First-principles data

With LAK on r²SCAN geometries, we obtain for an In atom (bonded to 4 O at 2.00 to 2.10 Å) (the higher in coupling of 2 such) in In-Ga-Zn oxide (amorphous, 2:1:2 metal atomic ratio) (defect-free, melt-quenched sample 6) (remark: such values missed their lab check, which had only other elements; a learned potential made the glass) a ¹¹⁵In NQCC (C_Q) of 239 MHz.
Calculations on an In atom (neighbours O at 2.05, 2.13, 2.21 and 2.33 Å; H at 1.79 Å; nearest metal In at 3.14 Å; 1.79 Å from the defect) at interstitial H (charge -1; as H on metal; nearest metals In at 1.8 Å, Ga at 2.1 Å, In at 2.7 Å, In at 2.9 Å and In at 3.3 Å) in amorphous In-Ga oxide (In:Ga = 3:1) with r²SCAN (remark: such values missed their lab check, which had only other elements; a learned potential made the glass; usually not the lowest form at this charge; the sign means little, as η is near 1) yield a ¹¹⁵In NQCC (C_Q) of 373 MHz and an EFG tensor asymmetry of 0.95.
With LAK on r²SCAN geometries, we obtain for an In atom (bonded to 5 O at 2.12 to 2.25 Å) in amorphous In-Ga oxide (In:Ga = 2:1) (defect-free, quenched sample 3) (remark: such values missed their lab check, which had only other elements; a learned potential made the glass; the sign means little, as η is near 1) a ¹¹⁵In NQCC (C_Q) of -160 MHz.
Calculations on an In atom (bonded to 6 O at 2.06 to 2.29 Å) (the lower in coupling of 2 such) in In-Ga-Zn oxide (amorphous, 10:1:1 metal atomic ratio) (defect-free, melt-quenched sample 5) with LAK on r²SCAN geometries (remark: such values missed their lab check, which had only other elements; a learned potential made the glass) yield a ¹¹⁵In NQCC (C_Q) of -192 MHz.
With LAK on r²SCAN geometries, we obtain for an In atom (bonded to 6 O; 3.87 Å from the defect) at an O vacancy with one H 2.9 Å away (charge -1; as H on metal; the missing O was bonded to 1 In and 2 Ga; the metals nearest to the vacant site are Ga at 1.4 Å, Ga at 1.6 Å, In at 2.2 Å, Ga at 2.8 Å and Ga at 3.5 Å) in In-Ga-Zn oxide (amorphous, 2:3:1 metal atomic ratio) (remark: such values missed their lab check, which had only other elements; a learned potential made the glass; metals trap two of the electrons, and in HSE06 such forms are almost never as stable as charge +1) a ¹¹⁵In NQCC (C_Q) of 297 MHz.
Calculations on an In atom (bonded to 4 O and 1 H; to 5 O without the defect; 1.94 Å from the defect) at interstitial H (charge -1; as H on metal; nearest metals Ga at 1.8 Å, In at 1.9 Å, Ga at 2.6 Å, In at 2.8 Å and Zn at 3.5 Å) in amorphous InGaZnO4 quenched at 3 K/ps with HSE06 on r²SCAN geometries (remark: such values missed their lab check, which had only other elements; a learned potential made the glass; usually not the lowest form at this charge; includes a lasting rearrangement of the glass) yield a ¹¹⁵In NQCC (C_Q) of 232 MHz.
With r²SCAN, we obtain for an In atom (bonded to 5 O; to 6 O without the defect; 2.14 Å from the defect) at an O vacancy (charge +2; the missing O was bonded to 4 In; nearest metals In at 2.1 Å, In at 2.1 Å, In at 2.6 Å, In at 3.0 Å and In at 3.5 Å) in amorphous In2O3 (a-In2O3) (remark: such values missed their lab check, which had only other elements; a learned potential made the glass) a ¹¹⁵In NQCC (C_Q) of 204 MHz and an EFG tensor asymmetry of 0.70.
Calculations on an In atom (bonded to 5 O at 2.07 to 2.33 Å) in amorphous In-Ga-Zn oxide (In:Ga:Zn = 5:1:6) (defect-free, quenched sample 5) with LAK on r²SCAN geometries (remark: such values missed their lab check, which had only other elements; a learned potential made the glass) yield a ¹¹⁵In NQCC (C_Q) of -170 MHz.
With LAK on r²SCAN geometries, we obtain for an In atom (bonded to 5 O at 2.03 to 2.32 Å) (the higher in coupling of 2 such) in amorphous In-Ga oxide (In:Ga = 1:1) (defect-free, quenched sample 7) (remark: such values missed their lab check, which had only other elements; a learned potential made the glass) a ¹¹⁵In NQCC (C_Q) of 166 MHz.
With LAK on r²SCAN geometries, we obtain for an In atom (bonded to 6 O at 2.13 to 2.34 Å) in In-Ga-Zn oxide (amorphous, 3:2:1 metal atomic ratio) (defect-free, melt-quenched sample 7) (remark: such values missed their lab check, which had only other elements; a learned potential made the glass; the sign means little, as η is near 1) a ¹¹⁵In NQCC (C_Q) of -81 MHz.
Calculations on an In atom (bonded to 5 O at 2.05 to 2.21 Å) in amorphous In-Zn oxide (In:Zn = 5:1) (defect-free, quenched sample 7) with LAK on r²SCAN geometries (remark: such values missed their lab check, which had only other elements; a learned potential made the glass; the sign means little, as η is near 1) yield a ¹¹⁵In NQCC (C_Q) of 130 MHz.
With r²SCAN, we obtain for an In atom (bonded to 5 O; 2.76 Å from the defect) at an O vacancy holding two H (charge 0; as two H on metals; the missing O was bonded to 4 In; nearest metals In at 1.9 Å, In at 2.1 Å, In at 2.4 Å, In at 2.6 Å and In at 3.4 Å) in amorphous In-Zn oxide (In:Zn = 2:1) (remark: such values missed their lab check, which had only other elements; a learned potential made the glass) a ¹¹⁵In NQCC (C_Q) of -198 MHz and an EFG tensor asymmetry of 0.38.
With r²SCAN, we obtain for an In atom (bonded to 5 O; 3.21 Å from the defect) at interstitial H (charge -1; as H on metal; nearest metals Zn at 1.6 Å, In at 2.4 Å, Ga at 2.9 Å, In at 3.0 Å and In at 3.0 Å) in In-Ga-Zn oxide (amorphous, 4:1:1 metal atomic ratio) (remark: such values missed their lab check, which had only other elements; a learned potential made the glass; usually not the lowest form at this charge) a ¹¹⁵In NQCC (C_Q) of -221 MHz and an EFG tensor asymmetry of 0.50.
With LAK on r²SCAN geometries, we obtain for an In atom (bonded to 5 O; to 6 O without the defect; 2.47 Å from the defect) at an O vacancy (charge +2; the missing O was bonded to 3 In and 1 Ga; nearest metals In at 2.2 Å, In at 2.3 Å, In at 2.5 Å, Ga at 2.6 Å and Ga at 3.1 Å) in amorphous In-Ga-Zn oxide (In:Ga:Zn = 2:1:3) (remark: such values missed their lab check, which had only other elements; a learned potential made the glass) a ¹¹⁵In NQCC (C_Q) of 119 MHz.
Calculations on an In atom (bonded to 6 O at 2.11 to 2.35 Å) in amorphous In-Ga mixed oxide with a molar In-to-Ga ratio of 1:2 (defect-free, melt-quenched sample 7) with LAK on r²SCAN geometries (remark: such values missed their lab check, which had only other elements; a learned potential made the glass) yield a ¹¹⁵In NQCC (C_Q) of 163 MHz.
With r²SCAN with semicore states, we obtain for an In atom (bonded to 5 O at 2.01 to 2.27 Å) in In-Ga-Zn oxide (amorphous, 1:2:1 metal atomic ratio) (defect-free, melt-quenched sample 6) (remark: such values missed their lab check, which had only other elements; a learned potential made the glass) a ¹¹⁵In NQCC (C_Q) of -158 MHz.